First-principles data

crystal & symmetry & case & functional & remark & result \\
\hline
ordered CsNaMg0.5Zn0.5O2 & C2 & - & MACE-MPA-0 (machine-learned potential) & - & transverse speed of sound in a polycrystal 2.118 km/s; elastic Debye temperature 271.5 K \\
Ga2Se5 & I4/m & - & HSE & - & mean electron effective mass 0.24 m_e \\
Rb4RhO4 & C2/m & - & SCAN0 & - & largest spin moment on one atom 1.753 μB \\
RbLi2Sb & Fm-3m & - & GGA-PBEsol & - & calculated smallest direct gap 1.480 eV \\
AuGeP & P3m1 & - & PET-OMat-S (machine-learned potential) & - & bulk modulus 98 GPa \\
SrYPb4 & I-4m2 & - & r2SCAN+SOC & - & density of states within about 0.2 eV of the Fermi level 0.529 states/eV per atom \\
In4P2AsSb & P3m1 & - & LDA & - & lowest optical phonon at the zone centre (negative if imaginary) 30.37 cm⁻¹ \\
Ga6N5P & P31m & - & GGA-PBEsol & - & hole mass (harmonic mean over directions) 0.401 m_e; shear modulus (Hill average) 91.35 GPa; Young's modulus (Hill average) 230.4 GPa; elastic constant C11 291.7 GPa; elastic constant C12 106.7 GPa \\
V8Rh & I4/mmm & +1.2% uniaxial strain along [001] & PET-OMat-S (machine-learned potential) & - & lowest optical phonon at the zone centre (negative if imaginary) 141.5 cm⁻¹ \\
TiMoN & P4/nmm & - & HISS & without LO-TO splitting & highest zone-center phonon frequency 659 cm-1 \\
ordered Hg0.5Zn0.5S & R3m & - & r2SCAN0 & - & volume 22 Å³/atom \\
MgPt2Cd & I4/mmm & - & HSE & without LO-TO splitting & highest zone-center phonon frequency 271 cm-1 \\
ZnLaRu2Ge2 & P4mm & - & PBEsol+DMFT & - & largest lasting moment of a d shell in the paramagnet 0.045 μB; largest instantaneous moment of a d shell 1.437 μB; mass enhancement of the quasiparticles 1.069 \\
LaY3Te4F4 & P2/m & - & GGA-PBEsol & - & bulk modulus 59 GPa \\
TeAsCl & P63mc & - & LDA+SOC & - & mean electron effective mass 0.20 m_e \\
CsAgPbF6 & P312 & on the lattice of CsNaPbF6 & GGA-PBEsol & doubtful & mean electronic relative permittivity 2.464; long-wavelength refractive index (mean over directions) 1.570 \\
RbTlBa2Cl6 & R3 & - & HSE & - & volume 39 Å³/atom \\
Ir3Pd3Ge2Si & P-6 & - & HSE & doubtful: it includes the strain energy of another functional's geometry & formation energy -0.5 eV/atom \\
ZnN6 & C2 & - & MGGAC & - & hole mass (harmonic mean over directions) 1.767 m_e \\
BaPAs & P21/m & - & SevenNet-0 (machine-learned potential) & - & bulk modulus 40 GPa \\
MgCdZn2S4 & Amm2 & - & r²SCAN & - & hole mass (harmonic mean over directions) 0.580 m_e \\
KNaMg2Sn4O10F2 & C2/m & - & GGA-PBEsol & - & formation energy -2.0 eV/atom \\
RbScHgBr6 & P312 & - & r²SCAN & - & calculated band gap 2.5 eV \\
BaPtInSn2 & Imm2 & - & rev-vdW-DF2 & without LO-TO splitting & highest zone-center phonon frequency 166 cm-1 \\
ordered YSc0.5In0.5N2 & Cmmm & - & PBEsol on HSE06 bands + SOC & doubtful & electron mobility at 300 K (mean over directions) 262.9 cm²/(V s) \\
CdZn5S4Se2 & P3m1 & on the lattice of MgZn5S4Se2 & GGA-PBEsol & doubtful & mean electronic relative permittivity 6.668; long-wavelength refractive index (mean over directions) 2.582 \\
GaBP2 & Cm & - & PET-MAD-S 1.6 (machine-learned potential) & - & formation energy -0.4 eV/atom \\
VCr2Co6Al3 & Immm & - & LDA & - & net magnetic moment 0.7 μB/atom \\
Mg2Cd2SeS3 & P1 & - & r²SCAN & - & highest zone-centre vibration of the computed cell 356.5 cm⁻¹; energy of mixing from MgCdS2 and MgCdSe2 in the P1 structure 3.166 meV/atom \\
Ba2NaIn & Immm & - & HSE & - & calculated band gap 0.0 eV \\
Au2PbSb2 & C2/m & - & HSE & - & density of states within about 0.4 eV of the Fermi level 0.399 states/eV per atom \\
TiPtZn & Cmcm & - & rMS-RPBEl & - & formation energy -0.8 eV/atom \\